Calculated properties

MACE-MPA-0 (machine-learned potential) predicts that the cubic CoCu2 (111) surface [No. 225] (15.6 Å thick film) has a surface energy of 0.85 J/m2.
DFT (PBEsol) predicts that the tetragonal Co5Pd (110) surface [No. 123] (7.2 Å thick film) has a surface energy of 2.52 J/m2.
DFT-LDA predicts that the (100) surface of MoNiSi [Pnma] (8.9 Å film) (remark: doubtful: it includes the strain energy of another functional's geometry) has a surface energy of 3.29 J/m2.
DFT (r2SCAN) gives the (100) surface of RbCaCl3 [P4/mbm] (11.0 Å film) a surface energy of 0.30 J/m2.
N12 gives the tetragonal RuNi3Al4 (110) surface [No. 123] (6.2 Å thick film) (remark: doubtful: it includes the strain energy of another functional's geometry) a surface energy of 2.05 J/m2.
DFT (PBEsol) predicts that the (100) surface of La6ZnIn [I4/mmm] (5.3 Å film) has a surface energy of 0.80 J/m2.
hybrid DFT (HSE06) predicts that the orthorhombic YPdAs (100) surface [No. 62] (6.9 Å thick film) (remark: doubtful: it includes the strain energy of another functional's geometry) has a surface energy of 1.42 J/m2.
DFT (r2SCAN) predicts that the (0001) surface of Au2Cu3 [R-3m] (7.1 Å film) has a surface energy of 1.32 J/m2. Measurements on Cu0.6Au0.4 (alloy) find a mean surface energy of 0.93 J/m² (1123 K).
PET-MAD-S 1.6 (machine-learned potential) gives the hexagonal V2ZnN (10-10) surface [No. 194] (5.0 Å thick film) a surface energy of 2.28 J/m2.
r2SCAN+rVV10 predicts that the tetragonal Hf2Ni2Sn (100) surface [No. 136] (3.5 Å thick film) (remark: doubtful: it includes the strain energy of another functional's geometry) has a surface energy of 2.28 J/m2.
PET-OMAD-S (machine-learned potential) gives the (100) surface of TiCu4 [I4/m] (8.7 Å film) a surface energy of 2.27 J/m2.
PET-OMAD-S+D3(BJ) (machine-learned potential) gives the rhombohedral Al5PSb4 (11-20) surface [No. 160] (6.4 Å thick film) a surface energy of 0.87 J/m2.
PBEsol+D3(BJ) predicts that the monoclinic LaSbP2 (010) surface [No. 8] (11.9 Å thick film) (remark: doubtful: it includes the strain energy of another functional's geometry) has a surface energy of 1.29 J/m2.
DFT (PBEsol) predicts that the monoclinic Y3Cu4Si2 (110) surface [No. 12] (7.6 Å thick film) has a surface energy of 1.70 J/m2.
hybrid DFT (HSE06) gives the hexagonal ScAuIn (10-10) surface [No. 194] (12.4 Å thick film) (remark: doubtful: it includes the strain energy of another functional's geometry) a surface energy of 1.32 J/m2.
DFT (PBEsol) predicts that the tetragonal TiPt (110) surface [No. 123] (13.8 Å thick film) has a surface energy of 2.45 J/m2.
r2SCAN+rVV10+SOC predicts that the hexagonal LiAuC2 (11-20) surface [No. 187] (9.4 Å thick film) (remark: doubtful: it includes the strain energy of another functional's geometry) has a surface energy of 0.44 J/m2.
DFT (PBEsol) predicts that the tetragonal LaPd6Te2 (100) surface [No. 107] (6.2 Å thick film) has a surface energy of 1.04 J/m2.
MACE-MPA-0 (machine-learned potential) gives the monoclinic Be2HgZnS4 (010) surface [No. 8] (7.3 Å thick film) a surface energy of 0.19 J/m2.
DFT (PBEsol) gives the tetragonal Hf4ZrC2N3 (110) surface [No. 107] (9.1 Å thick film) a surface energy of 1.68 J/m2.
DFT (PBEsol) gives the monoclinic RhAsTe (010) surface [No. 14] (9.3 Å thick film) a surface energy of 1.15 J/m2.
DFT (PBEsol) predicts that the trigonal ZrNbMn4 (10-10) surface [No. 164] (8.3 Å thick film) (remark: doubtful) has a surface energy of 2.85 J/m2.
DFT (r2SCAN) predicts that the (110) surface of La8AgCu2 [C2/m] (14.9 Å film) has a surface energy of 0.89 J/m2.
DFT (r2SCAN) gives the tetragonal K2LaReN4 (100) surface [No. 82] (6.1 Å thick film) a surface energy of 0.19 J/m2.